With PBE, we obtain for Cu$_{5}$Ni$_{3}$ [#8] (+2.25% biaxial (001) strain at constant perpendicular cell length) (remark: doubtful) a density of states within about 0.2 eV of the Fermi energy of 0.809 states/eV per atom. With PBE+U, we obtain for Cs$_{3}$F$_{9}$Fe$_{2}$ [#194] a lattice constant a of 6.445 Å and a unit-cell edge length c of 15.30 Å. In the lab, it shows a = 6.347, c = 14.805 Å (diffraction). With PBE, we obtain for PbFCl-type CaClF a Hill-averaged shear modulus G$_{H}$ of 22.39 GPa, a VRH Young's modulus of 57.86 GPa, a single-crystal elastic constant C11 of 95.66 GPa, a single-crystal elastic constant C12 of 32.11 GPa and a single-crystal elastic constant C13 of 38.85 GPa. Calculations on Sc2Ru3Co3C2 [P-4m2] with r2SCAN yield a volume of 12.1 Å^3/atom. Calculations on MoP [#109] with PBE yield a density of states within about 0.2 eV of the Fermi energy of 0.617 states/eV per atom and a mean magnitude of the group velocity on the Fermi surface of 3.913 10⁵ m/s. Calculations on CdCr$_{2}$Te$_{4}$ [#227] with LDA yield a magnetic moment of 0.85 μ_B/atom. With MEAM (force field), we obtain for AlN (+1% biaxial (10$\bar{1}$0) strain at constant perpendicular cell length) an energy relative to the unstrained structure of 3.290 meV per atom and an average in-plane stress (tensile positive) of 4.941 GPa. Calculations on PbSSnTe [#25] ((001)-plane biaxial strain: -0.5%) with LDA yield an energy relative to the unstrained structure of 0.465 meV per atom and an average in-plane stress (tensile positive) of -0.486 GPa. Calculations on C$_{7}$GeSi$_{8}$ [#156] (external pressure of 1 GPa) with rev-vdW-DF2 yield a volume change of -0.833 %. Calculations on Ga$_{3}$In$_{5}$Pd$_{4}$ [#215] with PBEsol (remark: doubtful) yield a density of states within about 0.4 eV of the Fermi energy of 0.339 states/eV per atom. With EDIP (force field), we obtain for CSi [#156] ((10$\bar{1}$0)-plane biaxial strain: +3%) an energy relative to the unstrained structure of 27.26 meV per atom and an average in-plane stress (tensile positive) of 13.49 GPa. Calculations on rock-salt GaN with PET-OMAD-S (machine-learned potential) yield a Hill-averaged shear modulus G$_{H}$ of 154.5 GPa, a VRH Young's modulus of 383.4 GPa, a single-crystal elastic constant C11 of 366.1 GPa, a single-crystal elastic constant C12 of 186.8 GPa, a single-crystal elastic constant C44 of 222.4 GPa and a ν (Hill average) of 0.241. In the lab, GaN (P63mc) shows a Poisson's ratio of 0.18 (single crystal, 298 K). In the lab, GaN (hexagonal, P63mc) shows a Young's modulus of 305 GPa (Voigt average of measured single-crystal stiffnesses). In the lab, GaN (wurtzite, P63mc) shows a shear modulus of 121 GPa (single crystal, indentation). With PBE, we obtain for spinel MgO$_{4}$Rh$_{2}$ a harmonic average of the effective mass of holes over crystal directions of 2.979 m_e. Calculations on LaLuO$_{8}$Ta$_{2}$ [#3] (constrained to the YLuTa$_{2}$O$_{8}$ lattice) with PBEsol yield a harmonic average of the effective mass of holes over crystal directions of 2.134 m_e. With HSE06, we obtain for Cd$_{2}$MgS$_{4}$Zn [#47] (external pressure of 3 GPa) a theoretical E$_{g}$ (direct) of 1.402 eV. With CHGNet 0.3.0+D3(BJ) (machine-learned potential), we obtain for BaO$_{6}$SrZr$_{2}$ [#123] (P4/mmm configuration, 33% heteroatomic pairs) (remark: doubtful: the cells may differ in a second way, such as a distortion that only some of them made, so their differences needn't come from the stated change) an energy relative to the ordered Imm2 structure of 15.29 meV per atom. With r2SCAN, we obtain for a two-dimensional (2D) nanosheet of SeTeTi (remark: doubtful) an electron work function of 4.94 eV. With PBE, we obtain for Sr2Ni4Cu2P5 [I4/mmm] a max. atomic spin moment m$_{s}$ of 0.000 Bohr magnetons. With LAK, we obtain for MoNb$_{3}$W$_{2}$ [#156] (under uniaxial strain of -1.6% in the [11$\bar{2}$0] direction) a density of states within about 0.2 eV of the Fermi energy of 0.680 states/eV per atom. Calculations on AuSSbSe [#160] (external pressure of 2 GPa) with PBE+D3 yield an effective mass of electrons of 0.23 m_e. Calculations on a two-dimensional (2D) nanosheet of Mo$_{2}$SSe$_{3}$ (ε$_{xx}$ = +4%, other strain components zero, x ∥ shortest lattice vector) with SevenNet-0 (machine-learned potential) yield a lowest zone-center optical phonon frequency (negative if imaginary) of 78.73 cm⁻¹. Calculations on a two-dimensional (2D) nanosheet of Br$_{6}$SnZn (biaxial strain ε$_{∥}$ = +2%) with PBEsol yield a conduction band minimum below the vacuum level of 5.09 eV. With PBEsol, we obtain for Al4Te [P42/nmc] a density of states within about 0.2 eV of the Fermi energy of 0.460 states/eV per atom. With PBEsol, we obtain for CdPbS$_{2}$ [#166] a formation enthalpy of -0.54 eV atom⁻¹.